Calculated properties

| formula | space group | case | method | remark | result |
|---|---|---|---|---|---|
| methylated amorphous SiO2 model of SiOCH (2.8 × 10¹⁴ Si-CH3/cm², 1.4 × 10¹⁴ OH/cm²) following chemisorption by O-H* + MoO2Br2 → O-MoO2Br* + HBr | - | reaction MoO2Br* + H2 → MoHO2* + HBr, 1.45 nm² cell | rev-vdW-DF2//r2SCAN+rVV10 | not checked against measurements; one patch of a glass that a learned potential made; the slab may have a lower form | activation barrier (from the adsorbed state) 1.50 eV; transition-state energy (relative to the separated reactants) 1.44 eV; reaction energy (from the separated reactants to the adsorbed products) 1.15 eV; reaction energy (from the separated reactants to the separated products) 1.47 eV; desorption energy of the gaseous product 0.32 eV |
| SiClCH3 adsorbed on Si-terminated TaSi2(10-12) | - | - | RPBE//rev-vdW-DF2 | the same calculation in rev-vdW-DF2 missed its lab check | formation energy (against CH4(g), SiH4(g), HCl(g) and H2(g)) -0.46 eV |
| cubic nickel disilicide | Fm-3m, No. 225 | randomly distributed Si vacancies, 2.9 per 100 lattice sites, or 4% of the Si sites, atoms at rest, averaged over directions | PBEsol + Kubo-Greenwood | not checked against measurements | residual resistivity 34.7 μΩ cm; residual resistivity per defect concentration 12 μΩ cm per % of sites |
| Mo thermal ALD on Mo(321) (precursor: Mo(C5H5)2H2, reactant: N2H4) | - | doses: 10 Pa for 2 s then 100 Pa for 10 s, with 5 s purges | a mean-field microkinetic model on optB88-vdW//rev-vdW-DF2 (worse than guessing on published processes) | this model missed its lab check; every site acts as a step edge in the model; the precursor already loosens a ligand as it lands; the model has no sink for the precursor's carbon, so any that stays limits growth; saturation is unsure, as dense layers rebuild the surface; self-limited growth, with solid C favoured | net Mo growth per cycle (400 °C) 0.25 atoms/nm² |
| *CH3NH2 → *CH3NH + *H on the Al/Co-terminated CoAl(110) facet | - | - | rev-vdW-DF2 | - | N-H distance in the transition state (breaking bond) 1.38 Å; magnitude of the transition state's imaginary frequency (rigid slab) 1046 cm-1; net Bader charge on the adsorbate in the transition state -0.38 e; zero-point correction to the forward barrier -0.19 eV |
| baddeleyite-type hafnia | - | niobium incorporated on the hafnium sublattice, net spin 0 μB at charge +1 and 1 μB at charge 0 | DFT-HSE06 | from an extrapolated curve; such barriers missed their lab check, and real ones can be far lower | classical capture barrier from the configuration-coordinate curves (electron capture at charge +1) 0.30 eV |
| zinc-blende indium(III) phosphide | - | iridium incorporated on the indium sublattice, net spin 2 μB at charge 0 and 3 μB at charge -1 | DFT-HSE06 | the spin is unsure | mass-weighted displacement ΔQ between the charge states (0/-1) 2.49 amu^½ Å; largest displacement of an atom between the charge states (0/-1) 0.11 Å |
| single Ru_ad on clean W2N(001) (β-Mo2N type, tetragonal) | - | - | rev-vdW-DF2 | the adatom is metastable, as it's lower once it enters or rearranges the surface; the surface is metastable, as it has a lower form | distance to the nearest W atom (at its lowest site) 2.52 Å; height above the clean surface's outermost atom (at its lowest site) 1.39 Å; Bader charge (at its lowest site) -0.53 e; magnitude of its Hirshfeld spin moment (at its lowest site) 0.00 μB |
| bixbyite In2O3(111) with a bridging hydroxyl coverage of 3.4 OH/nm² | - | reaction O-H* + O-GaMe2* → (O)2GaMe* + CH4 (later ligand exchange; following O-H* + GaMe3 → O-GaMe2* + CH4; the grafted Ga is bonded to one O and one OH of the surface), 1.78 nm² cell | rev-vdW-DF2//r2SCAN+rVV10 | not checked against measurements | reaction energy (to the separated products, at the best site found) 0.49 eV |
| wurtzite gallium(III) nitride | P63mc, No. 186 | pair made of fluorine incorporated on the nitrogen sublattice and fluorine incorporated on the nitrogen sublattice, charge 0, atom: F with 2 Ga at 1.91 to 2.05 Å and 1 F at 2.46 Å, part of the defect | PBEsol ΔSCF on r2SCAN geometries | such values missed their lab check, which had only other elements | core-level F 1s binding-energy shift (relative to F on N's site at charge +2) -2.15 eV |
| gaseous methoxo(methyl)bis(methylcyclopentadienyl)zirconium (Zr(MeCp)2Me(OMe)) | - | C atom (bonded to 3 C and Zr; one of 2 alike), isolated molecule | r2SCAN ΔSCF on r2SCAN+rVV10 geometries | its lab check passed, but lacked some of these elements | core-level C 1s binding energy (from the vacuum level, calibrated to one measured line) 289.93 eV; core-level C 1s binding-energy shift (relative to C bonded to 4 H in gaseous CH4) -0.91 eV; initial-state part of the C 1s shift (relative to C bonded to 4 H in gaseous CH4) 0.88 eV; final-state (screening) part of the C 1s shift (relative to C bonded to 4 H in gaseous CH4) -1.79 eV |
| fluorinated α-Al2O3(1-102), with 8.2 terminal F and 8.2 bridging F per nm² | - | recoil ejection of AlF from the surface, kick along the outward normal to the group AlF as a whole with ligands that it shared with its neighbours, which has 5 Al-O and 2 F-Al bonds to the surface and whose Al lies 3.19 Å below the highest atom, 1.22 nm² cell at 0 K, one trajectory after a recoil of 21.16 eV | r2SCAN molecular dynamics | - | greatest force pulling the AlF back 10.47 eV/Å; rise of the AlF at the greatest force 0.800 Å; angle of its flight from the normal (as the AlF3 comes clear) 36 degrees; kinetic energy of its lateral motion (as the AlF3 comes clear) 0.68 eV; kinetic energy of its rotation and vibration (as the AlF3 comes clear) 3.13 eV; kinetic energy of the slab (as the AlF3 comes clear) 4.42 eV |
| O vacancy holding two H in amorphous In-Ga-Zn oxide (In:Ga:Zn = 3:1:2) | - | mean over sites | DD-PBE0 + transition-state theory with r2SCAN prefactors | a learned potential made the glass; not checked against measurements; in r2SCAN it would probably ionise first at some sites; a larger cell would probably lower r2SCAN's barrier at most sites | log10 of the lowest-barrier hop's rate per second (charge 0, from two H on metals to H2, at 100 °C) -1.6; log10 of the lowest-barrier hop's rate per second (charge 0, from two H on metals to H2, at 250 °C) 2.5; log10 of the lowest-barrier hop's rate per second (charge 0, from two H on metals to H2, at 400 °C) 4.9 |
| gaseous TaF2Cl2⁻ | - | singlet, anion of: dichlorodifluorotantalum | ωB97X-D3(BJ) | - | zero-point energy 0.157 eV; lowest harmonic wavenumber 35 cm-1; highest harmonic wavenumber 622 cm-1 |
| an isolated pair of neutral He and Au atoms | - | lowest electronic state found, head-on collision, by centre-of-mass energy | scalar-relativistic LDA | not checked against measurements | distance of closest approach (at 1000 eV) 0.3053 Å; distance of closest approach (at 3000 eV) 0.1864 Å |
| polar orthorhombic (Pca21) HfO2 with Ca on 6.25% of the cation sites and compensating vacancies on 3.12% of the O sites | - | (111) film at 0% biaxial strain, one quasi-random Hf30Ca2O62 cell, single domain, axis 1 the long one and 3 along the polarization as counted from fluorite | DFT-PBEsol | not checked against measurements | piezoelectric constant d33,f of a clamped film (along its normal) -1.70 pm/V |
| amorphous oxide with a metal composition of In:Ga:Zn = 2:1:1 | - | In atom (neighbours O at 2.10, 2.11, 2.20 and 2.22 Å; H at 1.80 Å; nearest metal In at 3.28 Å; 1.8 Å from the defect) at an O vacancy holding one H (charge +1; as H on metal; the missing O was bonded to 3 In and 1 Zn; nearest metals In at 1.9 Å, In at 2.5 Å, Zn at 2.6 Å, In at 2.7 Å and In at 3.3 Å) | LAK on r2SCAN geometries | such values missed their lab check, which had only other elements; a learned potential made the glass; includes a lasting rearrangement of the glass | quadrupole coupling C_Q of ¹¹⁵In -240 MHz; field-gradient asymmetry η 0.31 |
| Cu(100) with its terrace covered by 8.9 F per nm² | - | etch step *CuF + *F → CuF2(g) (the Cu is an adatom, and takes F from the terrace), 1.01 nm² cell | rev-vdW-DF2//r2SCAN+rVV10 | not checked against measurements; the open-shell product is less sure | reaction energy (to the separated products) 1.90 eV; desorption energy of the gaseous product 2.56 eV |
| diamond cubic silicon | Fd-3m, No. 227 | substitutional potassium, in the growth that favours it most, with chemical potentials relative to the elements of -0.28 eV for K and 0 eV for Si | r2SCAN with HSE06 band edges | not converged with the cell's size; not checked against measurements | formation energy with Fermi level at valence band top (charge +1) 4.43 eV; formation energy with Fermi level at valence band top (charge 0) 5.00 eV; formation energy with Fermi level at valence band top (charge -1) 5.96 eV; formation energy with Fermi level at valence band top (charge -2) 7.47 eV; formation energy with Fermi level at valence band top (charge -3) 9.19 eV; formation energy with Fermi level in mid gap 5.00 eV |
| electron-impact cracking of AlH(OH2) gas to AlH⁺ + H2O + 2e⁻ | - | - | CCSD(T)//ωB97X-D3(BJ) | not checked against measurements; a structure keeps a stray imaginary mode | thermochemical threshold energy at 0 K 8.65 eV |
| InF3 (01-12) surface | - | reaction In* + 3 F* + 2 SiH4(g) → In vacancy + InH2F(g) + 2 SiH3F(g) at a top In atom (originally bonded to 6 F), 1.17 nm² cell | HSE06-D3(BJ)//r2SCAN+rVV10 | r2SCAN+rVV10 missed its lab check on which materials etch | overall reaction energy per atom removed 3.10 eV |
| surface reaction SiH4_ads → SiH3_ads + H_ads on NiSi(010) terminated by both Ni and Si atoms (axis convention b < a < c) | - | - | rev-vdW-DF2 | this method missed its lab check | activation barrier from the adsorbed reactant 0.13 eV; energy of the transition state relative to the gas-phase reactant -0.67 eV |
| Ta(NH3) adsorbed on the N-terminated (10-11) surface of ε-TaN | - | - | rev-vdW-DF2 | - | net Bader charge on the adsorbate 1.05 e; work function change on adsorption (one adsorbate per 1.12 nm²) -1.34 eV; highest harmonic wavenumber of the adsorbate 3387 cm-1 |
| gaseous NbMe4 | - | name: tetramethylniobium | PBE0-D3(BJ)//ωB97X-D3(BJ) | not checked against measurements | vertical ionization energy 6.42 eV; adiabatic ionization energy 6.10 eV; vertical electron affinity 0.36 eV; adiabatic electron affinity 0.68 eV; anion vertical detachment energy 0.97 eV |
| initially bare TiN(100) after substitution of 2.8 N per nm², each by 2 O | - | reaction N(surface) + 2 H2O(g) → 2 O(surface) + NH3(g) + 1/2 H2(g), 0.71 nm² cell | RPBE//r2SCAN+rVV10 | not checked against measurements; a rebuilt layer, which a real surface needn't reach | mean reaction energy (from zero up to this coverage) -1.25 eV; mean reaction energy (from 1.4 per nm² up to this coverage) -1.26 eV |
| SiCl2F2 on Si-terminated NbSi2(10-12) | - | - | optB88-vdW//rev-vdW-DF2 | the same calculation in rev-vdW-DF2 missed its lab check on binding energies | harmonic free energy of adsorption at 10 Pa (200 °C) 0.78 eV; harmonic free energy of adsorption at 10 Pa (300 °C) 1.02 eV; harmonic free energy of adsorption at 10 Pa (400 °C) 1.25 eV |
| clean (0001) facet of Ru | - | H2O adsorbed on a full inhibitor layer of methoxytrimethylsilane (bound by SiMe3(OMe) → SiC4H11O* + ½ H2; 2.5 per nm²), 1.57 nm² cell | transition-state theory on r2SCAN+rVV10 | this method missed its lab check on layers' densities and losses; includes a rearrangement of the surface; some of the layer's molecules broke further as it was packed | log10 of the rate constant of molecular desorption in s⁻¹ (150 °C) 12.4 |
| Si–O bond cleavage in Si(OH)2F-OSiH3 (SiO2 cluster model) by HO2⁻ in aqueous solution with the anion's O–O bond left intact | - | 3 further explicit waters, etchant at 1 mol/L, associative path | DLPNO-CCSD(T)/CBS//B3LYP-D4 plus ωB97M-V/SMD solvation | this method missed its lab check; the change with temperature is unreliable | log10 of the Eyring rate per bond in s⁻¹ (80 °C, 1 mol/L of etchant) 1.9 |
| silicon nitride wet-etch step in which aqueous HF with HCl breaks the Si-N bond of the model cluster Si(NHSiH3)3-NH2 | - | 3 further explicit waters, etchant at 1 mol/L, its parts already together, associative path | ωB97M-V/SMD//B3LYP-D4 | this method missed its lab check; ωB97M-V's Si-N barriers are far below those from measured etch rates | gas-phase electronic part of the Gibbs energy barrier at 25 °C 26.4 kJ/mol; continuum solvation part of the Gibbs energy barrier at 25 °C 23.8 kJ/mol; zero-point part of the Gibbs energy barrier at 25 °C -9.8 kJ/mol; thermal enthalpy part of the Gibbs energy barrier at 25 °C 2.6 kJ/mol; entropic (-TΔS) part of the Gibbs energy barrier at 25 °C -6.6 kJ/mol |
| Al_Hf–V_O pair at the 180° domain wall lying in the (100) plane of the polar o-phase (Pca2₁) of HfO2 | - | with the tetragonal pattern kept and the polar layers in register, charge +1, defect at (0, 0, 0) and (0.25, -0.25, 0.25) of the non-polar parent's cell, 3-fold O site, one defect per 51 Å² of wall | r2SCAN+rVV10 | not checked against measurements; uncorrected for its images' field, which can attract the wall | size of its energy difference between the two domains 0.719 eV |
| aqueous cleavage of the Ti-N bond of Ti(NH2)3-NHTi(NH2)3 (a cluster model of a nitrogen-rich nitride of Ti) by H2O2 (keeping its O-O bond) | - | 3 further explicit waters, etchant at 1 mol/L, a path on which the metal first binds the new group | ωB97M-V/SMD//B3LYP-D4 | this method missed its lab check; the change with temperature is unreliable; another path, with a much lower barrier, may be taken instead; the metal has fewer neighbors than in many solids, so may react far more easily than its film; the metal may hold too few waters; ωB97M-V's barriers on metals are below measured ones; forms with a further bridge, which can be much lower, were left out | Gibbs energy barrier at 80 °C (largest rise from the reactants or any minimum reached first) 36.9 kJ/mol; log10 of the Eyring rate per bond in s⁻¹ (80 °C, 1 mol/L of etchant) 7.4 |
| rupture of the Si–N bond of Si(NH2)3-NH2 (a model cluster for silicon nitride) by a water molecule with the aid of ethane-1,2-diamine in aqueous solution | - | 3 further explicit waters, etchant at 1 mol/L, associative path | ωB97M-V/SMD//B3LYP-D4 | this method missed its lab check | Gibbs energy of the reactant complex relative to the separated reactants (25 °C) 13.4 kJ/mol; Gibbs energy of the first transition state relative to the separated reactants (Si-O forms and H transfer, 25 °C) 60.7 kJ/mol; Gibbs energy of the first intermediate relative to the separated reactants (adduct, 25 °C) 60.6 kJ/mol; Gibbs energy of the second transition state relative to the separated reactants (H transfer, 25 °C) 60.8 kJ/mol; Gibbs energy of the second intermediate relative to the separated reactants (adduct, 25 °C) 8.2 kJ/mol; Gibbs energy of the third transition state relative to the separated reactants (Si-N breaks, 25 °C) 12.2 kJ/mol |